Compound & Symmetry & Case & Functional & Remark & Result & measured \\
\hline
Ba2MnO4 & I4/mmm & - & r2SCAN & - & shear modulus 56 GPa; Young's modulus E 144 GPa & - \\
(001) Cu2Sn surface & P4/nmm & - & r²SCAN+rVV10 & - & WF 4.66 eV & - \\
(110) BiScO4 surface & P2/c & - & r2SCAN & - & E_surf 1.03 J/m2 & - \\
Cs3Tl7Bi4 & Immm & - & r²SCAN+rVV10 & - & B_0 24 GPa & - \\
WZ InP & - & - & an independent-particle absorption spectrum (r²SCAN, shifted to HSE06's gap) & - & computed offset of the absorption edge above E_g 0.08 eV; birefringence at a wavelength of 589 nm 0.077; real part of the complex refractive index at 589 nm 3.30 & InP (F-43m): refractive index = 3.41 (at the band gap energy) \\
GaAl2N3 & Cm & - & Boltzmann equation in r²SCAN & - & Wigner coherence term as a fraction of the total lattice thermal conductivity at 300 K (r2SCAN, Boltzmann transport) 0.10 %; lattice thermal conductivity anisotropy ratio κ_max/κ_min at 300 K (BTE, r2SCAN) 1.47; r2SCAN BTE phonon thermal conductivity κ_ph in the direction of poorest heat conduction at 300 K 105.82 W/(m·K); ⟨Γ/ω⟩ (phonon BTE, r2SCAN, 300 K) 0.26 %; κ_l,avg (300 K, phonon BTE, r2SCAN) 129.22 W/(m·K); r2SCAN orientationally averaged lattice thermal conductivity κ_lat for 20 nm grains at 300 K 14.4 W/(m·K) & - \\
Zr4Co2In3Sn2 & Pbam & - & r2SCAN & - & shear modulus 51 GPa; Young's modulus E 131 GPa & - \\
Pd6CuTe & Fm-3m & - & r²SCAN, from the optical spectrum & - & plasma frequency of the Drude term 3.76 eV & - \\
Ba2Ni5Si4 & C2/m & - & r2SCAN & - & electron-phonon resistivity at 300 K 69.8 μΩ cm & - \\
Cu6CrO8 & Fm-3m & - & Boltzmann equation in r²SCAN+U & without scattering by spins & r2SCAN+U Boltzmann-transport phonon thermal conductivity anisotropy factor (highest/lowest direction) at T = 300 K 1.00; lattice thermal conductivity along the least conductive direction at 300 K (BTE, r2SCAN+U) 11.91 W/(m·K); Tr(κ_ph)/3 at 300 K from the phonon Boltzmann equation at the r2SCAN+U level 11.91 W/(m·K); orientationally averaged lattice contribution to the thermal conductivity for a crystallite size of 20 nm at 300 K (DFT+U, r2SCAN functional) 3.84 W/(m·K) & - \\
YNiAl3 & Pnma & - & r2SCAN & - & density 4.38 g/cm^3; cohesive energy (E_coh) 4.54 eV/atom; D(E_F) 0.371 per eV per atom & - \\
Sr5Sn2As6 & Pbam & temperature: 300, mass of: Sr, mass: 40.1 & Boltzmann equation in r²SCAN+rVV10, with Sr's mass set to 40.1 & - & directionally averaged κ_L at 300 K from the r2SCAN phonon BTE with one element's mass altered 2.14 W/(m·K); r2SCAN Boltzmann-transport lattice thermal conductivity κ_l along the best-conducting direction at 300 K after mass substitution on one element 3.41 W/(m·K); r2SCAN BTE phonon thermal conductivity κ_ph in the direction of poorest heat conduction at 300 K, with one element assigned a different mass 1.48 W/(m·K); ratio of maximum to minimum directional lattice thermal conductivity at 300 K from the Boltzmann transport equation with r2SCAN and an altered atomic mass for one element 2.31; orientationally averaged lattice thermal conductivity κ_l at 300 K with monoisotopic elements and mass substitution on one species (Peierls–Boltzmann equation, r2SCAN) 2.15 W/(m·K); r²SCAN BTE mode-averaged phonon linewidth normalized by frequency at 300 K with mass substitution on one element 1.46 % & - \\